{"formula": "ilmenite-type ZnTiO3", "case": "+1.5% axial strain in the [0001] direction", "xc": "B3LYP", "computed band gap [eV]": 5.00, "measured": "unstrained ZnTiO3 (R-3): band gap 3.1 eV"}
{"formula": "ZnMnP", "sg": "#129", "xc": "HSE06", "remark": "doubtful: it relaxed to a cell whose proportions differ from the given one's by over 8%", "density of states within about 0.2 eV of the Fermi level [states/eV per atom]": 0.112, "spin polarisation near the Fermi level [%]": 0.38, "largest spin moment on one atom [μB]": 3.991}
{"formula": "MgBePb2P4", "sg": "#82", "xc": "PET-OMAD-S (machine-learned potential)", "elastic constant C44 [GPa]": 36.54, "Poisson's ratio (Hill average)": 0.301, "longitudinal speed of sound in a polycrystal [km/s]": 4.316, "transverse speed of sound in a polycrystal [km/s]": 2.301, "elastic Debye temperature [K]": 268.5}
{"formula": "I3F", "sg": "#36", "xc": "PBEsol+D3", "lowest optical phonon at the zone centre (negative if imaginary) [cm⁻¹]": 12.23}
{"formula": "MgZnSSe", "sg": "Pmm2", "xc": "r²SCAN", "mean lattice thermal conductivity at 300 K [W/(m K)]": 15.80, "mean lattice thermal conductivity at 300 K with a single isotope of each element [W/(m K)]": 16.73}
{"formula": "ordered Mg0.25Zn0.75S0.75Te0.25", "sg": "#156", "xc": "GW (G0W0 from HSE06)", "computed smallest direct gap [eV]": 1.722}
{"formula": "Mn2RuC6N6", "sg": "#162", "xc": "HSE06", "remark": "not the ground state", "net moment [μB per atom]": 0.67}
{"formula": "V4Rh", "sg": "#87", "case": "lattice parameters set to Ta4Rh values", "xc": "r2SCAN+SOC", "density of states within about 0.2 eV of the Fermi level [states/eV per atom]": 1.026}
{"formula": "CaPb3Se4", "sg": "#65", "xc": "PBEsol", "lowest optical phonon at the zone centre (negative if imaginary) [cm⁻¹]": 37.30}
{"formula": "MnRhBi", "sg": "#216", "xc": "r²SCAN", "computed band gap [eV]": 0.00}
{"formula": "CaGa2Si2", "sg": "#164", "xc": "PBEsol", "energy of formation [eV per atom]": -0.25}
{"formula": "SrGeAs2O8", "sg": "#12", "xc": "PBEsol", "mean electron mass [electron masses]": 0.44}
{"formula": "Sb2O5", "sg": "#43", "case": "+2% equibiaxial strain in (001), other strain components zero", "xc": "r2SCAN+D3(BJ)-ATM", "mean electronic relative permittivity": 3.978, "long-wavelength refractive index (mean over directions)": 1.994, "measured": "unstrained Sb2O5 (phase not stated): refractive index 2 (mean index)"}
{"formula": "Y6Al2O", "sg": "Fm-3m", "xc": "WC", "remark": "doubtful: it includes the strain energy of another functional's geometry", "energy of formation [eV per atom]": -0.90}
{"formula": "ordered AlP0.5Sb0.5", "sg": "#160", "case": "(0001) plane strained biaxially by +2.4%", "xc": "LAK", "energy relative to the unstrained cell [meV/atom]": 12.88, "mean in-plane stress, positive in tension [GPa]": 3.272}
{"formula": "Cd3SeTe2", "sg": "P3m1", "xc": "sX-LDA", "computed smallest direct gap [eV]": 0.803}